Calculated properties

PBEsol run on Ge2PN3 (P21) finished: β angle of the conventional unit cell = 91.02 degrees, mean nearest-neighbour (NN) separation for nitrogen = 1.522 Å